First-principles data

clean Cu(111) surface, full inhibitor layer of 1,2,4-triazole (bound by triazole → C2H2N3* + ½ H2), surface cell area 1.48 nm², 5.4 molecules nm⁻²; optB88-vdW//r2SCAN+rVV10 (remark: r2SCAN+rVV10 missed its lab check on layers' densities and losses); mean reaction energy per molecule -0.74 eV; reaction energy for re-adsorption of the most weakly bound molecule -0.24 eV
the reaction CH3CH2C* → CH3CHC* + H* on Ni(111); harmonic transition-state theory on r2SCAN+rVV10//rev-vdW-DF2 (remark: the same calculation in rev-vdW-DF2 missed its lab check on barriers); decadic logarithm of the forward rate coefficient in s⁻¹ at 200 °C 6.4; decadic logarithm of the forward rate coefficient in s⁻¹ at 300 °C 7.5; decadic logarithm of the forward rate coefficient in s⁻¹ at 400 °C 8.3; log10 kb (s⁻¹ per site, unit coverages) at 300 °C 6.9